First-principles data

Crystal & Space group & Case & Theory & Remark & Result \\
\hline
CaCu5-type YCu5 & - & - & r2SCAN + SOC & not checked against measurements & resistivity–mean free path product for transport along a, constant-λ approximation 13.6 ×10⁻¹⁶ Ω m²; c-axis ρ₀λ figure of merit in the constant-mean-free-path approximation 6.16 ×10⁻¹⁶ Ω m²; product of bulk resistivity and electron mean free path, averaged over current directions, with constant mean free path 9.71 ×10⁻¹⁶ Ω m² \\
cubic LiPd2Sn & Fm-3m & - & PBEsol & not checked against measurements; the phonons aren't converged; the lattice has imaginary phonons at 295 K in one or more functionals & ρ₀ × λ, isotropic constant electron mean free path 8.17 ×10⁻¹⁶ Ω m² \\
monoclinic Ca5Pd2 & C2/c & relaxed using the r2SCAN functional, b the shortest axis and a the longest & r2SCAN & - & ρ0λ from the directionally averaged conductivity in the constant-mean-free-path approximation 26.6 ×10⁻¹⁶ Ω m² \\
TaSe3 & P21/m & r2SCAN structure, axes b < a < c & HSE06 & without dispersion, so weakly bound layers or chains may lie too far apart; its Fermi surface is small, so slight doping could change this greatly & ρ0λ from the directionally averaged conductivity in the constant-mean-free-path approximation 725 ×10⁻¹⁶ Ω m² \\
In3S4 & Fd-3m & r2SCAN structure & LAK & - & ρ₀ × λ, isotropic constant electron mean free path 23.8 ×10⁻¹⁶ Ω m² \\
D022 NbPd3 & I4/mmm & cell and coordinates from the r²SCAN meta-GGA & HSE06 & - & resistivity–mean free path product for transport along a, constant-λ approximation 12.6 ×10⁻¹⁶ Ω m²; c-axis ρ₀λ figure of merit in the constant-mean-free-path approximation 22.1 ×10⁻¹⁶ Ω m²; ρ0λ from the directionally averaged conductivity in the constant-mean-free-path approximation 14.7 ×10⁻¹⁶ Ω m² \\
orthorhombic CaMgPd & Pnma & geometry optimized at the r²SCAN level, axis convention b < a < c & HSE06 & - & resistivity–mean free path product for transport along a, constant-λ approximation 15.7 ×10⁻¹⁶ Ω m²; b-axis ρ₀λ figure of merit in the constant-mean-free-path approximation 14.0 ×10⁻¹⁶ Ω m²; c-axis ρ₀λ figure of merit in the constant-mean-free-path approximation 17.9 ×10⁻¹⁶ Ω m²; ρ0λ from the directionally averaged conductivity in the constant-mean-free-path approximation 15.7 ×10⁻¹⁶ Ω m² \\
HfAs2 & Pnma & r2SCAN structure, axes b < a < c & PBEsol & - & resistivity–mean free path product for transport along a, constant-λ approximation 61.2 ×10⁻¹⁶ Ω m²; b-axis ρ₀λ figure of merit in the constant-mean-free-path approximation 121 ×10⁻¹⁶ Ω m²; c-axis ρ₀λ figure of merit in the constant-mean-free-path approximation 161 ×10⁻¹⁶ Ω m²; ρ0λ from the directionally averaged conductivity in the constant-mean-free-path approximation 97.5 ×10⁻¹⁶ Ω m² \\
AlB2-type BaGa2 & P6/mmm & r2SCAN structure & PBEsol & - & resistivity–mean free path product for transport along a, constant-λ approximation 20.2 ×10⁻¹⁶ Ω m²; c-axis ρ₀λ figure of merit in the constant-mean-free-path approximation 47.7 ×10⁻¹⁶ Ω m²; ρ0λ from the directionally averaged conductivity in the constant-mean-free-path approximation 25.0 ×10⁻¹⁶ Ω m² \\
Heusler MgNi2In & Fm-3m & cell and coordinates from the r²SCAN meta-GGA & r2SCAN + SOC & - & ρ₀ × λ, isotropic constant electron mean free path 7.65 ×10⁻¹⁶ Ω m² \\
orthorhombic ZrBi2 & Pnnm & geometry optimized at the r²SCAN level, axis convention c < a < b & r2SCAN + SOC & without dispersion, so weakly bound layers or chains may lie too far apart & resistivity–mean free path product for transport along a, constant-λ approximation 177 ×10⁻¹⁶ Ω m²; b-axis ρ₀λ figure of merit in the constant-mean-free-path approximation 74.5 ×10⁻¹⁶ Ω m²; c-axis ρ₀λ figure of merit in the constant-mean-free-path approximation 79.7 ×10⁻¹⁶ Ω m²; ρ0λ from the directionally averaged conductivity in the constant-mean-free-path approximation 94.9 ×10⁻¹⁶ Ω m² \\
β-brass (CuZn) & Pm-3m & r2SCAN structure & HSE06 & - & ρ₀ × λ, isotropic constant electron mean free path 7.11 ×10⁻¹⁶ Ω m² \\